Simulation summary

| Formula | Symmetry | System | Theory | E_form [eV/atom] |
|---|---|---|---|---|
| Sn2Zn2Sb3As | C2 | - | r²SCAN+rVV10 | -0.11 |
| TiInScO5 | Pnma | - | DFT-HSE06 | -2.85 |
| CuTa8Se2 | P-4m2 | - | DFT-r2SCAN | -0.14 |
| SnTa12Se3 | P4mm | - | r²SCAN+rVV10 | -0.29 |
| KTi2W3In2 | P4/nmm | - | r²SCAN+rVV10 | -0.04 |
| Y4TlNa3Se2S6 | R-3m | - | DFT-r2SCAN | -1.98 |
| MoMgB4 | Cmcm | - | DFT-r2SCAN | -0.39 |
| InAu2La2 | P4/mbm | - | r²SCAN+rVV10 | -0.88 |
| Pt4CaP6 | R-3 | - | DFT-r2SCAN | -0.93 |
| TcCrAcNaO6 | Cm | - | DFT-HSE06 | -2.29 |
| Ga15V48BC16 | Amm2 | spin-paired calculation | DFT-r2SCAN | -0.49 |
| CsSrCaLaMg8Al8N16 | I-4 | - | DFT-r2SCAN | -1.25 |